First-principles data

Formula & Space group & System & Method & Remark & Result \\
\hline
NiCl$_{2}$(10$\bar{1}$4) with a single extra NiCl$_{2}$ formula unit & - & reaction Ni* + Cl* + HNMe2(g) → Ni(NMe2)* + HCl(g) at the added Ni atom (originally bonded to 4 Cl), 1.44 nm² cell & r2SCAN+rVV10 & not checked against measurements & reaction energy of ligand uptake 0.22 eV \\
the reactant complex of the gas-phase protolysis RhCl3 + H2O2 → Rh(OOH)Cl2 + HCl & - & singlet & PW6B95-D3(BJ)//ωB97X-D3(BJ) & not checked against measurements; a ground state's spin is unsure & enthalpy change from the free reactants at 298 K -91.5 kJ mol⁻¹ \\
H$_{3}$O⁺-mediated Al–N bond hydrolysis in Al(NH$_{2}$)$_{2}$(NH$_{3}$)–NHAl(NH$_{2}$)$_{2}$(NH$_{3}$) (AlN cluster model) in aqueous solution & - & 3 further explicit waters, etchant at 1 mol/L, hydrolysis & ωB97M-V/C-PCM//B3LYP-D4 & this method missed its lab check; the change with temperature is unreliable; the metal has fewer neighbors than in many solids, so may react far more easily than its film; the metal may hold too few waters; ωB97M-V's barriers on metals are below measured ones; forms with a further bridge, which can be much lower, were left out & log10 of the Eyring rate constant per bond (s⁻¹) at 80 °C and 1 M etchant 5.4; log10 of the Eyring rate constant per bond (s⁻¹) at 160 °C and 1 M etchant 6.9 \\
bare (110) facet of InP & - & band of the antisymmetric N-C stretch of CH3 bonded to N (one mode per cell) at the reacting site after the step SiMe3(NMe2) → SiMe3* + NMe2*, 1.5 nm² cell & rev-vdW-DF2 & the product may have lower forms & harmonic vibrational frequency 1165 1/cm \\
RuCp2 adsorbed on bare β-Si3N4(10-10) & - & coverage 0.76 per nm², intact & r2SCAN+rVV10 & - & surface deformation energy 0.94 eV; adsorbate deformation energy 0.83 eV; interaction energy of adsorbate and substrate frozen in their adsorbed geometries -3.71 eV; E$_{c}$^nl contribution to E$_{ads}$ -0.58 eV \\
wurtzite GaN & #186 & Si–Mn defect pair (SiGa–MnGa), charge 0, spin 5/2, about Cs symmetry, nucleus: Mn with 4 N at 2.07 to 2.13 Å, part of the defect and with the most spin & PBEsol on HSE06 geometries & - & net spin within the atom's Voronoi cell 4.357 electrons \\
β-Ga$_{2}$O$_{3}$ & #12 & vacancy–S defect pair (VGa–SO), charge 0, spin 1/2, on the Ga site with 4 O at a mean 1.84 Å and the O site with 3 Ga at a mean 1.87 Å, about C1 symmetry, nucleus: Ga with 6 O at 1.93 to 2.05 Å, 3.08 Å from the atom with the most spin & hybrid DFT (HSE06) & a lower, rearranged state exists & C$_{Q}$(⁶⁹Ga) 13.7 MHz; EFG asymmetry parameter η 0.41; net spin within the atom's Voronoi cell 0.004 electrons; s-orbital spin population in the atom's PAW sphere 0.002 electrons; net p-electron spin within the atom's projector augmented-wave sphere 0.002 electrons; d-orbital spin population in the atom's PAW sphere 0.001 electrons \\
the reaction Ni(CH2CHCH2)(Cp)* → Ni(CH2CHCH2)* + (Cp)* on Ni-terminated δ-Ni2Si(100) (axes b < a < c) precovered with 1.9 CH2CHCH2 per nm² & - & 1.05 nm² cell & r2SCAN+rVV10//rev-vdW-DF2 & the same calculation in rev-vdW-DF2 missed its lab check on clean surfaces' barriers; the layer rearranges into a higher form than its reference, and a lower one may exist; an adsorbate's ring lies on the surface, and has nearly left its metal & activation energy (E$_{a}$) relative to the adsorbed reactant state 0.26 eV \\
organosilicate glass (SiCOH) with CH3/Si = 1 (Si$_{22}$C$_{22}$O$_{33}$H$_{66}$ model) & - & one Kr atom, at one cell's bottleneck, centred 1.75 Å from the nearest atom of the undisturbed glass, closest contact Kr to H 2.79 Å & transition-state theory on r2SCAN+rVV10 & not checked against measurements; the glass is a bond-switching model; the barrier is only a lower bound for its path; one of the path's saddles is unconfirmed, so the barrier may be too low; uncertain by an order of magnitude or more; a real film may be far more permeable & log_10 of the 25 °C dilute-gas permeability through that cell, expressed in mol s⁻¹ m⁻¹ Pa⁻¹ -18.5; log_10 of the 200 °C dilute-gas permeability through that cell, expressed in mol s⁻¹ m⁻¹ Pa⁻¹ -16.8; log_10 of the 400 °C dilute-gas permeability through that cell, expressed in mol s⁻¹ m⁻¹ Pa⁻¹ -16.0 \\
C-doped AlP (F-43m, 7.6×10²⁰ cm⁻³, 3.12% of Al sites substituted) & - & periodic array of neutral dopants, at the undoped r2SCAN lattice, no spin-orbit coupling & HSE06 on r2SCAN geometries & not checked against measurements & C character of the CBM 2.4 %; exchange splitting of the conduction band minimum (minority minus majority spin) 0.044 eV \\
alpha-Al$_{2}$O$_{3}$ & - & N–F defect pair (NO–FO), charge +1, spin 1/2, about C1 symmetry, nucleus: O with 4 Al at 1.85 to 2.03 Å, 2.72 Å from the atom with the most spin & DD-PBE0 on HSE06 geometries & - & ¹⁷O hyperfine coupling (A$_{xx}$ + A$_{yy}$ + A$_{zz}$)/3 -14.2 MHz; anisotropic ¹⁷O hyperfine coupling constant b (A∥ = a + 2b) -6.39 MHz; oxygen-17 quadrupole coupling constant (QCC) 2.35 MHz; net spin within the atom's Voronoi cell 0.036 electrons \\
4H-SiC & - & Sc–Mg defect pair (ScSi–MgSi), in its lowest form at each charge & hybrid DFT (HSE06) & the spin is unsure; its two charges lie on unlike sites or axes; not checked against measurements & defect level E(+1/0) − E$_{v}$, hydrostatic strain with ΔV/V₀ = -1.5% 0.162 eV; defect level E(+1/0) − E$_{v}$, hydrostatic strain with ΔV/V₀ = +1.5% 0.157 eV; CTL (+1/0) referenced to the valence band edge, -2% in-plane biaxial strain on (001) 0.002 eV; CTL (+1/0) referenced to the valence band edge, +2% in-plane biaxial strain on (001) 0.110 eV; thermodynamic transition level (+1/0) relative to the valence band maximum, uniaxial stress along [100] giving -1% strain, energetically preferred orientation 0.084 eV; thermodynamic transition level (+1/0) relative to the valence band maximum, uniaxial stress along [100] giving +1% strain, energetically preferred orientation 0.133 eV \\
HfSiO4 & I41/amd & B on Si's site next to Ti on Hf's site, in its lowest form at each charge & hybrid DFT (HSE06) & the pair may not be bound; the supercell may bias an open shell's anisotropy; its two charges lie on unlike sites or axes; not checked against measurements & defect level E(-1/-2) − E$_{v}$, hydrostatic strain with ΔV/V₀ = -1.5% 4.425 eV; defect level E(-1/-2) − E$_{v}$, hydrostatic strain with ΔV/V₀ = +1.5% 4.184 eV; CTL (-1/-2) referenced to the valence band edge, -2% in-plane biaxial strain on (001) 4.624 eV; CTL (-1/-2) referenced to the valence band edge, +2% in-plane biaxial strain on (001) 3.999 eV; thermodynamic transition level (-1/-2) relative to the valence band maximum, uniaxial stress along [100] giving -1% strain, energetically preferred orientation 4.373 eV; thermodynamic transition level (-1/-2) relative to the valence band maximum, uniaxial stress along [100] giving +1% strain, energetically preferred orientation 4.220 eV \\
reaction MoO2(acac)2(g) + 3 H2O(g) → Mo(s) + 7/2 C2H4(g) + 3 HCHO(g) + 3 O2(g) & - & acac: acetylacetonate & RPBE//rev-vdW-DF2 & this method missed its lab check, putting depositions too far uphill & ΔE$_{rxn}$ (electronic) 17.50 eV; Δ$_{r}$G at 200 °C, p$_{i}$ = 1 bar for every gas 12.68 eV; Δ$_{r}$G at 300 °C, p$_{i}$ = 1 bar for every gas 11.81 eV; Δ$_{r}$G at 400 °C, p$_{i}$ = 1 bar for every gas 10.95 eV \\
cubic Sc2O3 & Ia-3 & interstitial Pd, in the lowest form on its migration path & hybrid DFT (HSE06) & a rival form or path lies close; not checked against measurements & lowest eigenvalue of the elastic dipole tensor in charge state 0 (positive for lattice expansion) 6.8 eV; P$_{2}$ (q = 0), elastic dipole tensor eigenvalue with P$_{1}$ ≤ P$_{2}$ ≤ P$_{3}$ (positive for expansion) 21.5 eV; largest eigenvalue of the defect force-dipole tensor at charge 0 (positive when the defect expands the lattice) 21.5 eV \\
HfZrO4 & Pc & F on O's site next to Ti on Hf's site, polar orthorhombic phase, Hf and Zr in alternate (001) planes, charge -1, spin 1, on the O site with 2 Hf and 1 Zr at a mean 2.11 Å, about C1 symmetry, nucleus: Ti with 6 O at 2.16 to 2.40 Å and 1 F at 2.19 Å, part of the defect and with the most spin & DD-PBE0 on HSE06 geometries & transition-metal guests' couplings missed their lab check; the orbital term is left out, and may be large & ⁴⁷Ti anisotropic hyperfine coupling b (A∥ = a + 2b) -2.41 MHz \\
Ta$_{2}$Si & #140 & free-standing 0.29 nm thick (110) film, 3 atomic layers, both faces Ta-terminated and cut 0.75 Å above the next Si layer & PBEsol on rescaled r2SCAN geometries & the relaxation wasn't fully converged; functionals differ widely on its moments & highest atom-resolved magnetic moment 0.00 μ_B \\
alpha-quartz SiO$_{2}$ & - & O–P defect pair (O$_\text{i}$–P$_\text{Si}$), net spin 1 μB at charge 0 and 0 μB at charge -1, in a metastable form at charge -1 & r2SCAN + one-dimensional multiphonon theory with HSE06 coupling & from an extrapolated curve; other routes probably dominate; depends on where the coupling is taken; such values missed their lab check badly, and real capture can be far faster & hole-capture cross section of the -1 charge state at 300 K, direct multiphonon process 4.4e-18 cm² \\
MoSi2 & I4/mmm & Ga migration by the interstitial mechanism & optB86b-vdW on r2SCAN geometries & not checked against measurements & E$_{m}$ in the (001) plane 0.44 eV; E$_{m}$ (3D) 2.66 eV \\
a single Pt adatom at a B step (with a triangular microfacet) of Ag(111) & - & - & r2SCAN+rVV10 & the adatom is metastable, as it's lower once it enters or rearranges the surface & closest Ag contact distance at the base of the step 2.63 Å; Bader net atomic charge at the bottom of the step -0.49 e; absolute Hirshfeld spin moment at the foot of the step 0.00 μ_B \\
Ti substituting for Al at the coincidence interface of IrAl(110) with O-terminated α-quartz SiO2(0001) & - & one solute atom per 1.27 nm², matched at 10:6 surface cells, rotated by 0°, SiO2 strained by 1.4% and -0.6% & RPBE & the same calculation in r2SCAN missed its lab check; an idealized interface, with no sites tried inside the SiO2; the partner has distorted; the conductor would break within itself first; the fracture surfaces are metastable; the bare oxygen-rich face may have a lower form & ΔW$_{sep}$ per solute atom (Rice-Wang), solute on the IrAl fracture surface, negative for embrittlement 0.51 eV \\
Al(CH$_{3}$) adsorbed on Al/Cu-terminated η2-CuAl(001) (axes b < c < a) & - & - & rev-vdW-DF2 & - & sum of net atomic Bader charges over the adsorbate 0.48 e; work function change upon adsorption at one adsorbate per 1.23 nm² 0.25 eV; highest harmonic vibrational frequency of the adsorbate 3021 1/cm \\
the sublimation Ga2(C12H26N2O2)2(Me)2(s) → Ga2(C12H26N2O2)2(Me)2(g) (C12H26N2O2 has SMILES CN(C)CCN(CC(C)(C)[O-])CC(C)(C)[O-]) & - & molecular crystal, space group P21/c, 2 formula units per primitive cell, hypothetical packing copied from the Al analogue & PBE0-D4//rev-vdW-DF2 & the same calculation in rev-vdW-DF2 missed its lab check on differences between like compounds & ΔE$_{sub}$ (static, no vibrations) 150.7 kJ mol⁻¹; ΔH$_{subl}$ at 298 K (est., static energy less 2RT) 145.8 kJ mol⁻¹; D4 vdW part of the vibrationless sublimation energy 167.2 kJ mol⁻¹ \\
P on Si's site with added H near the interface of nitrided SiO2 on the polar faces of 4H-SiC & - & 3.3 Å into the 4H-SiC from interface 1, the Si face, (0001), of 4H-SiC against nitrided SiO2 & hybrid DFT (HSE06) & one site in one model; the passivant doesn't stay bonded at the defect; its depth differs with its charge; this method missed its lab check & defect level (+2/+1) above E$_{V}$ of 4H-SiC 0.85 eV \\
bare (0001)-oriented cobalt surface & - & ordered monolayer of the amine C10H6F17N (R-NH2 → RNH2*, R = 1H,1H,2H,2H-perfluorodecyl), 3.81 molecules per nm², 2 per cell & optB88-vdW on rev-vdW-DF2 geometries & not checked against measurements & monolayer formation energy per molecule from the uncoated substrate and the vapor (negative values favorable) -2.09 eV \\
transition state in the aqueous oxidation of the Ge-Ge bond of GeH2(GeH3)-GeH3 (a cluster model of germanium) by H2O2 with F⁻ & - & 3 further explicit waters, etchant at 1 mol/L, its parts already together, one-step oxidation; at this point: 2 Ge-O bonds form, Ge-Ge breaks, O-O breaks and H transfer & ωB97M-V/SMD//B3LYP-D4 & - & Wiberg bond order (WBO) of the germanium–germanium bond to the leaving group 0.77; intrinsic atomic orbital partial charge on the central germanium atom 0.16 e; IAO charge q(Ge) of the leaving atom 0.42 e; bond order (Wiberg) of the nascent Ge–O bond 0.19 \\
wurtzite AlN & #186 & vacancy–S defect pair (VAl–SN), charge +1, spin 3/2, about Cs symmetry, nucleus: Al with 4 N at 1.88 to 1.89 Å, 1.88 Å from the atom with the most spin, mean of 2 alike, the higher in isotropic coupling's size of 2 such & hybrid DFT (HSE06) & the ground state is unsure; the isotropic part lacks core polarization & principal ²⁷Al hyperfine coupling of smallest magnitude -9.10 MHz; intermediate-magnitude principal component of A(²⁷Al) -9.98 MHz; largest-magnitude principal value of the ²⁷Al hyperfine tensor -10.2 MHz \\
gas-phase dissociation Co(CO)(NO)(PMe3) → Co(CO)(PMe3) + NO & - & - & r2SCAN-D4//ωB97X-D3(BJ) & not checked against measurements & bond dissociation energy (BDE) at 0 K 2.58 eV \\
CoH(tmeda)Cl + SiCl(CH$_{3}$)$_{3}$ product channel of the gas-phase Co(tmeda)Cl$_{2}$ + SiH(CH$_{3}$)$_{3}$ reaction & - & tmeda: tetramethylethylenediamine & ωB97X-D3(BJ) & - & r_Si–Cl (new bond in product 2) 2.08 Å; second-product Mayer bond order for the newly created Si–Cl bond 1.09; Hirshfeld charge on Si in the second product 0.39 e \\
InGaZnO4 & P2/m & Si on Ga's site next to a vacancy of Ga, with its cations ordered, net spin 1 μB at charge +1 and 0 μB at charge 0 & DD-r2SCAN & one charge is never the lowest (negative U); such barriers missed their lab check, and real ones can be far lower & classical activation energy for electron capture at charge +1, from the CC diagram 0.01 eV; nonradiative electron capture barrier in the Marcus approximation, charge state +1 before capture 0.02 eV; Marcus-theory energy barrier to hole capture, initial charge 0 0.06 eV \\
amorphous InGaZnO_x (In/Ga/Zn molar ratio 1/3/2) & - & Ga atom (bonded to 4 O; 3.63 Å from the defect) at an O vacancy (charge 0; the missing O was bonded to 1 In and 2 Zn; nearest metals Zn at 1.8 Å, In at 1.8 Å, Zn at 1.8 Å, In at 3.4 Å and In at 3.4 Å) & HSE06 on r2SCAN geometries & such values missed their lab check; a learned potential made the glass & nuclear quadrupole coupling constant C_Q of ⁷¹Ga 20.1 MHz \\
amorphous InGaZnO_x (In/Ga/Zn molar ratio 3/2/1) & - & O atom (bonded to 4 In; to 3 In without the defect; 3.58 Å from the defect) at an O vacancy (charge +2; the missing O was bonded to 2 In, 1 Ga and 1 Zn; nearest metals Ga at 2.0 Å, In at 2.1 Å, Zn at 2.2 Å, In at 2.2 Å and In at 3.4 Å) & DFT (r2SCAN) & not checked against measurements; a learned potential made the glass; without the cell's charged background, about 0.2 eV higher per unit of positive charge; with the core hole its sign may differ & O 1s binding energy shift in the initial-state approximation, relative to the O mean in the pristine film 0.12 eV; initial-state chemical shift of the O 1s XPS binding energy from the same atom's defect-free value 0.24 eV \\